Calculated properties

At the optB88-vdW level, the (100) surface of Ru2Rh3Pt4 (space group C2/m) (21.8 Å film) shows a work function of 4.98 eV. According to HSE06 hybrid DFT, NbWPd2Si2(010) (space group P21/m, No. 11) (7.4 Å slab) has a work function of 4.52 eV. At the HSE06 hybrid DFT level, MnRhAs(11-20) (space group P63mc, No. 186) (8.1 Å slab) shows a work function of 4.76 eV. According to HSE06 hybrid DFT, Sr4Pt2Au(0001) (space group R-3m, No. 166) (8.5 Å slab) has a work function of 2.58 eV.